hybrid DFT (HSE06) gives a Si dangling bond (three Si back bonds) near the interface of ZrO2/SiO2/Si(001) (0.7 Å above the lower Si(001)/SiO2 interface, in the Si, interface 4) (remark: one site in one model; this method missed its lab check) an a_iso (29Si, atom with the most spin, q = 0) of -262.2 MHz.
hybrid DFT (HSE06) gives Ti on Ga's site in zinc-blende GaAs (space group F-43m) (net spin 0 μB at charge +1 and 1 μB at charge 0) (remark: such values missed their lab check) a Franck–Condon relaxation energy in charge state +1 after a vertical transition from charge state 0 of 0.13 eV, a Huang–Rhys factor in charge state +1, starting from the geometry of charge state 0 of 6.0, a ħω_eff, charge state q = +1, along the +1/0 configuration coordinate of 21 meV, a Franck–Condon relaxation energy in charge state 0 after a vertical transition from charge state +1 of 0.13 eV, a Huang–Rhys factor in charge state 0, starting from the geometry of charge state +1 of 6.0 and a ħω_eff, charge state q = 0, along the +1/0 configuration coordinate of 21 meV.
harmonic transition-state theory on RPBE//rev-vdW-DF2 predicts that AlClF(ads) → AlCl(ads) + F(ads) on Al-terminated Al3Ti(110) has a log₁₀ of the forward rate constant kf (s⁻¹) at 200 °C of 7.2, a log₁₀ of the forward rate constant kf (s⁻¹) at 300 °C of 8.2, a log₁₀ of the forward rate constant kf (s⁻¹) at 400 °C of 8.9 and a log10 kb (s⁻¹ per site, unit coverages) at 300 °C of 11.8.
PBEsol on HSE06 geometries predicts that an O vacancy with added 2 H (charge +2; 1.4 Å into the amorphous Al2O3 from the interface; nearest its centre are Al at 1.3 Å, O at 1.4 Å and O at 1.5 Å) in a stack of a-Al2O3 on a-InGaZn4O7 (remark: atoms' shifts narrowly missed their lab check; one small model of the interface; includes a wider rearrangement of the stack) has a defect-induced O 1s core-level binding-energy shift without final-state effects, for an individual atom 3.8 Å from the defect centre of 0.85 eV, a defect-induced O 1s core-level binding-energy shift without final-state effects, for an individual atom 4.0 Å from the defect centre of 0.21 eV, a defect-induced Zn 2p core-level binding-energy shift without final-state effects, for an individual atom 4.2 Å from the defect centre of 0.41 eV, a defect-induced Al 2p core-level binding-energy shift without final-state effects, for an individual atom 4.5 Å from the defect centre of 0.71 eV, a defect-induced O 1s core-level binding-energy shift without final-state effects, for an individual atom 5.0 Å from the defect centre of 0.60 eV and a defect-induced Al 2p core-level binding-energy shift without final-state effects, for an individual atom 5.3 Å from the defect centre of 0.57 eV.
r2SCAN+rVV10 gives single Cr atom on freestanding 1T-HfSe2 monolayer with two Se vacancies at nearest sites on opposite faces (at the site where it adsorbs) a QTAIM charge of Cr of 0.13 e, a shortest Cr-Se distance of 2.54 angstrom and a shortest Cr-Hf distance of 2.83 angstrom.
ωB97M-V/SMD//B3LYP-D4 predicts that the second transition state in the aqueous cleavage of the Si-Si bond of Si(SiH3)(OH)2-SiH3 (a cluster model of silicon) by HF2⁻ (3 further explicit waters, etchant at 1 mol/L, associative path; at this point: Si-Si breaks) has a WBI(Si–Si_leaving) of 0.21, a q_IAO(central Si) of 1.49 e and a charge of the departing Si atom in the intrinsic atomic orbital basis of -0.24 e.
RPBE on r2SCAN geometries gives the intrinsic I2 fault on the (0001) plane in Hf (space group No. 194) (in-plane biaxial strain of −2% (negative = compressive)) (remark: not checked against measurements) a fault energy per unit area of 277 mJ/m².
RPBE + transition-state theory with r2SCAN vibrations predicts that Si_Ru–V_Ru defect complex in RuSi (space group No. 221) (remark: the same calculation in r2SCAN missed its lab check on diffusion in compounds; may depend on the cell's size) has a base-10 logarithm of the defect diffusivity in cm²/s at 300 °C of -22.2.
ωB97X-D3(BJ) predicts that the vapor-phase conversion of HfCl4 and Al(C2H5)3 into Hf(C2H5)Cl3 and Al(C2H5)2Cl by exchange of ligands has a reaction entropy ΔSr (298 K, 1 bar) of 24.4 J/(mol K) and a ZPE correction to ΔH_rxn of -0.2 kJ/mol.
DFT (PBEsol) predicts that diffusion of the pair of substitutional S and a vacancy on Ni sites along the Σ5 (310)[001] symmetric tilt grain boundary in CsCl-type NiAl (remark: not checked against measurements; a lower path may exist) has a migration energy barrier in the [001] direction of 1.35 eV, a migration energy barrier in the [1-30] direction of 3.76 eV, a lowest activation energy for migration along the boundary minus that in the bulk of -1.35 eV and a migration barrier in the easiest direction minus the bulk's, plus the segregation energy of -3.50 eV.
ωB97M-V//ωB97X-D3(BJ) predicts that gaseous Si(GeH3)Cl3 (name: trichloro(germyl)silane) has a vertical IP of 10.48 eV.
DFT (r2SCAN) predicts that W on Ni's site in NiSi2 (space group Fm-3m) (remark: not checked against measurements; the real crystal may never be dilute in its defects; may not be converged with the cell's size) has a formation energy relative to the most stable W site in the extreme Ni-rich limit, where a native defect has zero formation energy of 0.00 eV, a formation energy relative to the most stable W site in the extreme Si-rich limit, where a native defect has zero formation energy of 0.00 eV and a formation energy above that of the most favorable W site, for chemical potentials at the middle of their allowed range of 0.00 eV.
DFT (PBEsol) gives the band of the N-H stretch of NH bonded to two Si (9 modes per cell) on β-Si3N4(0001) with 6.0 Si-H and 6.0 NH per nm² (cell area 1.5 nm²) (remark: such values missed their lab check in r2SCAN+rVV10) a harmonic freq. (intensity-weighted avg.) of 3455 cm⁻¹.
hybrid DFT (HSE06) predicts that Re_W in 2H-WS2 (space group No. 194) has a minimum Re–S interatomic distance in charge state 0 of 2.35 angstrom, an off-centre displacement of the Re atom at charge 0 of 0.14 angstrom, a minimum Re–S interatomic distance in charge state -1 of 2.32 angstrom and an off-centre displacement of the Re atom at charge -1 of 0.29 angstrom.
HISS gives near-interface oxygen vacancy in a-Al2O3/a-InGaZnO4 (1.2 Å into the amorphous Al2O3 from interface 1, total charge +2, reaction: H in the O vacancy + H on a nearby anion → the vacancy + H2) (remark: one path at one site in one model; may include a change elsewhere in the stack; not checked against measurements) a forward activation energy of 1.29 eV, a reverse reaction barrier of 0.14 eV and a ΔE_rxn of 1.15 eV.
hybrid DFT (HSE06) gives an N atom (bonded to 3 Ga at 1.88 Å; 5.6 Å from the defect's centre; 0.8 Å into the Al0.25Ga0.75N from the interface at the N face (000-1) of Al0.25Ga0.75N) at an N vacancy (charge -1; 2.3 Å into the amorphous Si3N4 from the interface at the N face (000-1) of Al0.25Ga0.75N) in a stack of Si3N4 on the polar faces of Al0.25Ga0.75N (remark: one small model of the interface; includes a wider rearrangement of the stack; a bond of the stack has broken) a q_IAO(N) in the ground state of -0.93 e.
optB88-vdW//rev-vdW-DF2 predicts that the reaction Ru(cod)(CO)3(g) + 4 N2H4(g) → Ru(s) + 8 HCN(g) + 3 CO(g) + 10 H2(g) (cod: 1,5-cyclooctadiene) (remark: this method missed its lab check, putting depositions too far uphill) has an electronic contribution to the reaction energy of 11.60 eV, a free energy of reaction, ΔGr, at 200 °C and a partial pressure of 1 bar for each gas of -2.22 eV, a free energy of reaction, ΔGr, at 300 °C and a partial pressure of 1 bar for each gas of -4.49 eV and a free energy of reaction, ΔGr, at 400 °C and a partial pressure of 1 bar for each gas of -6.79 eV.
DFT (r2SCAN) gives substitutional Sn on the Al sublattice at the (211) twin boundary in θ-CuAl2 (substitutional at the most open Al site, one solute per 0.74 nm²) (remark: not checked against measurements) a segregation energy relative to a substitutional site in bulk CuAl2 (negative = favorable segregation) of -0.12 eV.
r2SCAN + T-matrix and Boltzmann transport gives a vacant C lattice site in 4H-SiC (space group No. 186) (4H phase, 1×10²⁰ cm⁻³ defects on C h sites, charge state +2, at 300 K, within the RTA, without free-carrier scattering) (remark: this method missed its lab check on dopants that give free carriers; the defect's scattering is probably a little low; a lower structure may have been missed; this charge state may not be the stable one) a ν at 50% cumulative κL of 2.6 THz and a phonon MFP at 50% thermal conductivity accumulation of 1600 nm.
ωB97M-V//ωB97X-D3(BJ) predicts that the gas-phase dissociative ionization e⁻ + CuCl(PF3) → Cu(PF3)⁺ + Cl + 2 e⁻ (remark: not checked against measurements) has a 0 K thermochemical threshold energy of 11.34 eV.
ωB97X-D3(BJ) gives gaseous InMe2(OSiMe3) (name: dimethyl(trimethylsiloxo)indium) an In–C interatomic distance (central atom to ligand) of 2.131 angstrom, an internuclear separation R(In–O) of 2.000 angstrom, a bond angle ∠(C–In–C) of 138 degrees, a min ∠C-In-O of 109 degrees and a θ_max(C–In–O) of 113 degrees.
rev-vdW-DF2//r2SCAN+rVV10 gives the reaction Hf(CH3)* + F* + Al(CH3)3(g) → Hf(CH3)2* + AlF(CH3)2(g) at a top Hf atom (originally bonded to 5 F and 1 O) on F-covered amorphous HfO2 (6.7 F atoms/nm²) (1.19 nm² surface cell) (remark: not checked against measurements; a state may be metastable; one patch of a glass that a learned potential made; the surface is metastable, as it has a lower form) a ligand-uptake reaction energy of 0.54 eV.
ωB97M-V/SMD//B3LYP-D4 gives the aqueous cleavage of the Si-Br bond of Si(SiH3)3-Br (a cluster model of silicon after a halogen's etch) by water (helped by HF) (3 further explicit waters, etchant at 1 mol/L, associative path) (remark: this method missed its lab check; rough, as its top isn't a saddle) an electronic part (gas phase) of the Gibbs activation barrier at 25 °C of -17.8 kJ/mol, an implicit solvation contribution to the free energy barrier at 25 °C of 77.5 kJ/mol, a ZPE correction to the activation free energy at 25 °C of -9.0 kJ/mol, a thermal enthalpy contribution to the Gibbs free energy of activation at 25 °C of 2.2 kJ/mol and a −TΔS‡ at 25 °C of -3.6 kJ/mol.
DFT (PBEsol) gives the Σ65 (740)[001] symmetric tilt grain boundary in diamond-cubic Si (remark: not checked against measurements) an interfacial energy of the grain boundary of 0.553 J m⁻².